r2SCAN+rVV10 gives Cu2HgIn2S5 (Cm) (remark: 42% if the elements aren't told apart) a Wulff area fraction of the main facet family of 21 %.
DFT-r2SCAN predicts that Sc₂TiN₃ (I4/mmm, tetragonal) (remark: 100% if the elements aren't told apart) has a Wulff area fraction of the main facet family of 66 %.
DFT-r2SCAN predicts that PtAu (R3̄m, rhombohedral) (remark: 44% if the elements aren't told apart) has a Wulff area fraction of the main facet family of 33 %.
DFT-r2SCAN predicts that Ti3Ru4Si (P4/mmm) (remark: 54% if the elements aren't told apart) has a Wulff area fraction of the main facet family of 31.7 %.